First-principles data

| compound | symmetry | method | remark | mean distance from the Sn site to its 6 nearest neighbours [Å] |
|---|---|---|---|---|
| monoclinic SnSiO3 | P2/c | r²SCAN | - | 2.504 |
| monoclinic ZrSnCl8 | P2 | PBE+D3(BJ) | - | 2.495 |
| monoclinic ordered SnS0.4Se0.6 | C2/m | GGA-PBEsol | - | 2.935 |
| monoclinic HfSnSe4 | P2/m | PBE+D3(BJ) | - | 2.736 |
| monoclinic Sr2HfSnO6 | C2/m | GGA-PBE | - | 2.087 |
| monoclinic ordered SnMoSe3.5Te0.5 | Pm | PBE+D3(BJ) | - | 2.810 |
| SnGe3O8 | C2/m | GGA-PBEsol | - | 2.040 |
| monoclinic ordered Sn0.25Si0.75O2 | P2/m | r²SCAN | - | 2.013 |
| monoclinic TaSnTe4 | P2/m | r2SCAN+rVV10 | - | 2.992 |
| monoclinic SnPtS2Se2 | P2/m | PBE+D3(BJ) | - | 2.629 |
| monoclinic HfSnW2N4O4 | Cm | GGA-PBEsol | - | 2.168 |
| monoclinic WSnS2Se2 | Cm | PBE+D3(BJ) | - | 2.739 |
| monoclinic Ag2PbSnS4 | C2/m | GGA-PBE | - | 2.734 |
| monoclinic WSnS3Se | Pm | PBE+D3(BJ) | - | 2.720 |
| monoclinic ordered SnSe1.25Te0.75 | Pm | rev-vdW-DF2 | - | 3.070 |
| monoclinic Li2SnO3 | C2/c | GGA-PBE | - | 2.095 |
| monoclinic ordered SnSe0.5Te1.5 | Pm | r²SCAN | - | 3.062 |
| monoclinic ordered WSnS1.5Se2.5 | Pm | PBE+D3(BJ) | - | 2.823 |
| monoclinic ordered SnSe0.5Te0.5 | C2/m | GGA-PBEsol | - | 3.063 |
| monoclinic Sn6S3SeTe2 | C2/m | r²SCAN | - | 3.033 |
| monoclinic Ga2Al2SnO8 | C2/m | r²SCAN | - | 2.049 |
| tetragonal Sr2SnRuO6 | P4/mmm | GGA-PBE | doubtful | 2.034 |
| Sn5SbAs6 | Cm | GGA-PBE | - | 3.080 |
| monoclinic SnCl4 | P2/c | PBE+D3(BJ) | - | 2.495 |
| Sn6SSe3Te2 | Pm | GGA-PBEsol | - | 3.017 |
| monoclinic ordered SnS0.25Se1.75 | Pm | PBE+D3(BJ) | - | 2.901 |
| monoclinic HfSnO4 | P2/c | r²SCAN | - | 2.076 |
| monoclinic TaSn2ReS8 | P2/m | r2SCAN+D3(BJ) | - | 2.584 |